| crystal | system | functional | remark | indium 3d core-level binding energy minus its mean value in the film without defects [eV] |
|---|---|---|---|---|
| amorphous InGaZnO4 | In atom (neighbours O at 2.07, 2.11, 2.14, 2.17 and 2.20 Å; nearest metal Zn at 3.06 Å; 2.31 Å from the defect) at an O vacancy (charge +2; the missing O was bonded to 2 In, 1 Ga and 1 Zn; nearest metals In at 2.3 Å, Zn at 2.4 Å, In at 2.5 Å, Ga at 2.8 Å and Zn at 3.3 Å) | r2SCAN ΔSCF | not checked against measurements; a learned potential made the glass; without the cell's charged background, about 0.2 eV higher per unit of positive charge | 0.50 |